{"formula": "rock-salt lead selenide", "case": "(111) facet, terminated by a half layer of Pb over Se, from the bulk band edges", "xc": "r²SCAN+rVV10", "IP [eV]": 4.00}
{"formula": "Sc2Se3", "sg": "C2/m", "case": "(010) surface, ending in ScSe2 over Sc2Se2, from the bulk band edges", "xc": "hybrid DFT (HSE06)", "IP [eV]": 5.57}
{"formula": "AgBS2", "sg": "I-42d", "case": "(103) surface, ending in S over B, from the bulk band edges", "xc": "DFT (r2SCAN)", "IP [eV]": 6.18}
{"formula": "Ba3ZnON2", "sg": "P4/mmm", "case": "(100) surface, ending in half a plane of Ba2O over BaZnN2, from the bulk band edges", "xc": "DFT (r2SCAN)", "remark": "The ionisation energy lies outside the usual range, so it may be wrong", "IP [eV]": 1.47}